{"formula": "Fe2CoPd", "sg": "P-6m2", "xc": "EAM (force field)", "lowest optical phonon frequency at Γ (imaginary shown as negative) [cm⁻¹]": 68.80}
{"formula": "orthorhombic NbCu2", "sg": "Immm", "xc": "GGA-PBEsol", "lowest optical phonon frequency at Γ (imaginary shown as negative) [cm⁻¹]": 128.6}
{"formula": "TaMnNi6", "sg": "P4/mmm", "xc": "r²SCAN", "lowest optical phonon frequency at Γ (imaginary shown as negative) [cm⁻¹]": 130.3}
{"formula": "monoclinic BaSr2CdTe4", "sg": "P2/m", "xc": "MACE-MPA-0 (machine-learned potential)", "lowest optical phonon frequency at Γ (imaginary shown as negative) [cm⁻¹]": -57.02}
{"formula": "AuRh7", "sg": "Fm-3m", "xc": "PET-MAD-S 1.6 (machine-learned potential)", "lowest optical phonon frequency at Γ (imaginary shown as negative) [cm⁻¹]": 94.21}
{"formula": "orthorhombic Ag2UO4", "sg": "Cmmm", "xc": "LDA+U", "lowest optical phonon frequency at Γ (imaginary shown as negative) [cm⁻¹]": -42.73}
{"formula": "tetragonal CHN", "sg": "I4mm", "xc": "rVV10", "lowest optical phonon frequency at Γ (imaginary shown as negative) [cm⁻¹]": 215.5}
{"formula": "C22H8NiO6S12", "sg": "P21/c", "xc": "rVV10", "lowest optical phonon frequency at Γ (imaginary shown as negative) [cm⁻¹]": 10.93}
{"formula": "tetragonal TiZnMg2", "sg": "P4/mmm", "xc": "r²SCAN", "lowest optical phonon frequency at Γ (imaginary shown as negative) [cm⁻¹]": 149.2}
{"formula": "tetragonal Ba2Zn7Al", "sg": "P-4m2", "xc": "PET-OMat-S (machine-learned potential)", "lowest optical phonon frequency at Γ (imaginary shown as negative) [cm⁻¹]": 40.98}
{"formula": "V4CrSi3", "sg": "I4/mcm", "xc": "SevenNet-0 (machine-learned potential)", "lowest optical phonon frequency at Γ (imaginary shown as negative) [cm⁻¹]": 95.84}
{"formula": "orthorhombic C6H3I3", "sg": "P2_12_12_1", "case": "at 6 GPa", "xc": "PET-MAD-S 1.6+D3(BJ) (machine-learned potential)", "lowest optical phonon frequency at Γ (imaginary shown as negative) [cm⁻¹]": 39.13}
{"formula": "monoclinic ZrTiW2C3", "sg": "Cm", "xc": "PET-OMat-S (machine-learned potential)", "lowest optical phonon frequency at Γ (imaginary shown as negative) [cm⁻¹]": 148.5}
{"formula": "orthorhombic Ti3GaN", "sg": "Cmcm", "xc": "MACE-MPA-0 (machine-learned potential)", "lowest optical phonon frequency at Γ (imaginary shown as negative) [cm⁻¹]": 123.4}
{"formula": "cubic ZrGa12", "sg": "Fm-3m", "xc": "HSE", "lowest optical phonon frequency at Γ (imaginary shown as negative) [cm⁻¹]": -83.96}
{"formula": "TiZrBi", "sg": "P4/nmm", "xc": "GGA-PBEsol", "lowest optical phonon frequency at Γ (imaginary shown as negative) [cm⁻¹]": 30.74}